Within DFT (r2SCAN), CsSc₃Ta₂W₂O₁₆ in P2/c, No. 13 is found to have a bulk modulus of 120 GPa.
Within r²SCAN+rVV10, Rb15Ga(BF4)Br15 in R3m is found to have a bulk modulus of 16 GPa.
Within DFT (r2SCAN), Cu3WO6 in Pa-3 is found to have a bulk modulus of 131 GPa.
Y₂MnIr₅B₂ in P4/mbm, No. 127 was studied in DFT (r2SCAN), where its bulk modulus equals 208 GPa.
Within r²SCAN+U, nickel orthotitanate in Fd3̄m, No. 227 is found to have a bulk modulus of 196 GPa.
Mg₂TiO₃ in P6̄m2, No. 187 was studied in DFT (r2SCAN), where its bulk modulus equals 193 GPa.
Within r²SCAN+rVV10, NiPdP₄ in P2/c, No. 13 is found to have a bulk modulus of 123 GPa.
Within DFT (r2SCAN), KZr2O2N in P63/mmc is found to have a bulk modulus of 144 GPa.
Ni₂AlSi₃ in Pn3̄m, No. 224 was studied in DFT (r2SCAN), where its bulk modulus equals 166 GPa.
Co₂BeZn in P4/mmm, No. 123 was studied in DFT (r2SCAN), where its bulk modulus equals 166 GPa.
Within DFT (r2SCAN), NaFe₁₂Sb₆ in P3̄1m, No. 162 is found to have a bulk modulus of 71 GPa.
rock-salt zirconium monophosphide was studied in DFT (r2SCAN), where its bulk modulus equals 142 GPa.